Computed values

crystal & symmetry & theory & remark & result \\
\hline
In3Ga2N5 & I-4m2 & GFN1-xTB (tight binding) & - & elastic constant C$_{44}$ 46.06 GPa; Poisson's ratio (Voigt–Reuss–Hill average) 0.311; theoretical Vickers hardness (H$_v$, empirical model) 5.593 GPa; aggregate compressional wave velocity V$_P$ 4.735 km/s; polycrystalline shear wave velocity 2.482 km/s; Debye characteristic temperature from elastic data 332.9 K \\
ZnHg$_3$CdS$_5$ & R3m & DFT (PBEsol) & - & elastic constant C$_{44}$ 16.01 GPa; Poisson's ratio (Voigt–Reuss–Hill average) 0.370; aggregate compressional wave velocity V$_P$ 3.641 km/s; polycrystalline shear wave velocity 1.654 km/s; Debye characteristic temperature from elastic data 192.6 K \\
Al$_4$CuTi & P3m1 & EAM (force field) & - & elastic constant C$_{44}$ 26.20 GPa; Poisson's ratio (Voigt–Reuss–Hill average) 0.334; aggregate compressional wave velocity V$_P$ 5.566 km/s; polycrystalline shear wave velocity 2.778 km/s; Debye characteristic temperature from elastic data 367.1 K \\
PbCoRuO$_6$ & P312 & HSE06 hybrid DFT & doubtful & elastic constant C$_{44}$ 80.81 GPa; Poisson's ratio (Voigt–Reuss–Hill average) 0.315; aggregate compressional wave velocity V$_P$ 6.254 km/s; polycrystalline shear wave velocity 3.249 km/s; Debye characteristic temperature from elastic data 488.0 K \\
trigonal BaCu$_{2}$P$_{2}$Sr & P-3m1, no. 164 & HSE06 hybrid DFT & - & elastic constant C$_{44}$ 40.73 GPa; Poisson's ratio (Voigt–Reuss–Hill average) 0.209; aggregate compressional wave velocity V$_P$ 4.929 km/s; polycrystalline shear wave velocity 2.988 km/s; Debye characteristic temperature from elastic data 349.9 K \\
CdZn4S4Te & R3m & DFT (PBEsol) & - & elastic constant C$_{44}$ 22.36 GPa; Poisson's ratio (Voigt–Reuss–Hill average) 0.319; aggregate compressional wave velocity V$_P$ 4.628 km/s; polycrystalline shear wave velocity 2.384 km/s; Debye characteristic temperature from elastic data 283.9 K \\
Pb$_2$Ge$_3$ & R3m & PET-OMAD-S (machine-learned potential) & - & elastic constant C$_{44}$ 14.05 GPa; Poisson's ratio (Voigt–Reuss–Hill average) 0.324; aggregate compressional wave velocity V$_P$ 3.073 km/s; polycrystalline shear wave velocity 1.569 km/s; Debye characteristic temperature from elastic data 168.8 K \\
Nb2W3 & R-3m & PET-OMAD-S (machine-learned potential) & - & elastic constant C$_{44}$ 82.81 GPa; Poisson's ratio (Voigt–Reuss–Hill average) 0.346; aggregate compressional wave velocity V$_P$ 4.762 km/s; polycrystalline shear wave velocity 2.308 km/s; Debye characteristic temperature from elastic data 304.3 K \\
CdBaOS & P6$_3$mc & PET-OMAD-S+D3(BJ) (machine-learned potential) & - & elastic constant C$_{44}$ 25.43 GPa; Poisson's ratio (Voigt–Reuss–Hill average) 0.335; aggregate compressional wave velocity V$_P$ 4.013 km/s; polycrystalline shear wave velocity 2.000 km/s; Debye characteristic temperature from elastic data 236.7 K \\
AlMoNb$_4$ & P4/mmm & PET-MAD-S 1.6 (machine-learned potential) & - & elastic constant C$_{44}$ 43.00 GPa; Poisson's ratio (Voigt–Reuss–Hill average) 0.364; aggregate compressional wave velocity V$_P$ 5.118 km/s; polycrystalline shear wave velocity 2.364 km/s; Debye characteristic temperature from elastic data 306.2 K \\
Ga$_4$InAs$_5$ & R3m & GFN1-xTB (tight binding) & - & elastic constant C$_{44}$ 22.21 GPa; Poisson's ratio (Voigt–Reuss–Hill average) 0.305; theoretical Vickers hardness (H$_v$, empirical model) 3.942 GPa; aggregate compressional wave velocity V$_P$ 4.203 km/s; polycrystalline shear wave velocity 2.228 km/s; Debye characteristic temperature from elastic data 256.1 K \\
Al$_4$AgTi$_5$ & P4/mmm & PET-MAD-S 1.6 (machine-learned potential) & - & elastic constant C$_{44}$ 100.7 GPa; Poisson's ratio (Voigt–Reuss–Hill average) 0.262; aggregate compressional wave velocity V$_P$ 6.464 km/s; polycrystalline shear wave velocity 3.672 km/s; Debye characteristic temperature from elastic data 480.2 K \\
Cd$_5$S$_4$Te & P3m1 & MACE-MPA-0 (machine-learned potential) & - & elastic constant C$_{44}$ 12.01 GPa; Poisson's ratio (Voigt–Reuss–Hill average) 0.362; aggregate compressional wave velocity V$_P$ 3.608 km/s; polycrystalline shear wave velocity 1.680 km/s; Debye characteristic temperature from elastic data 184.9 K \\
Bi$_2$SrLi$_4$ & R$\bar{3}$m & PET-OMAD-S (machine-learned potential) & - & elastic constant C$_{44}$ 16.01 GPa; Poisson's ratio (Voigt–Reuss–Hill average) 0.177; aggregate compressional wave velocity V$_P$ 3.212 km/s; polycrystalline shear wave velocity 2.012 km/s; Debye characteristic temperature from elastic data 229.2 K \\
FePtSi2 & P4/mmm & MACE-MPA-0 (machine-learned potential) & - & elastic constant C$_{44}$ 7.45 GPa; Poisson's ratio (Voigt–Reuss–Hill average) 0.464; aggregate compressional wave velocity V$_P$ 5.072 km/s; polycrystalline shear wave velocity 1.322 km/s; Debye characteristic temperature from elastic data 191.4 K \\
RbMg$_4$P$_2$Bi & P4/mmm & PET-OMat-S (machine-learned potential) & - & elastic constant C$_{44}$ 0.88 GPa; Poisson's ratio (Voigt–Reuss–Hill average) 0.348 \\